AsMnOSc (P4/nmm, #129), spins up-down-up-down | PBEsol | calculated band gap 0.00 eV
PdSnTeSe3 (P21), +2% uniaxial strain along [010], other dimensions held | HSE06 | calculated band gap 0.49 eV
Al4RhRu (Cmmm, #65) | WC | calculated band gap 0.00 eV
simple hexagonal Si (P6/mmm, #191), started as Cmcm | PBEsol+D3 | calculated band gap 0.00 eV [experiment: Si (diamond structure, Fd-3m): band gap 1.1 eV (0 K)]